DFT results

SiO₂(101) (α-cristobalite, 4.9 single silanols/nm²), band of the skeletal bend at C bonded to Mo and O (mixed with the skeletal bend at Mo bonded to five C and O; the highest in wavenumber of 4 such; 2 modes per cell) at the reacting site after the step Mo(CO)6 → Mo(CO)5* + CO, lateral cell size 1.6 nm² by r²SCAN+rVV10 (remark: the product may have lower forms) -> contribution of the assigned motion to the band 47 %
otherwise hydrogen-terminated Si(110) surface, band of the wag of H bonded to two Si (one mode per cell) at the reacting site after the step Si2H5* → SiH* + SiH4(g) (at two bonded surface atoms (Si-Si2H5 and Si-H)), lateral cell size 1.3 nm² by r²SCAN+rVV10 (remark: the product may have lower forms) -> contribution of the assigned motion to the band 64 %